[SG4] ZnMg3S2Se2 (C2) (remark: doubtful: it includes the strain energy of another functional's geometry): energy of mixing from Mg2SSe and Zn2SSe in the I-42d structure = 8.626 meV/atom
[PBEsol+D3(BJ)] ZnMgSSe (Cc) (remark: doubtful: it includes the strain energy of another functional's geometry): energy of mixing from Mg2SSe and Zn2SSe in the I-42d structure = 11.69 meV/atom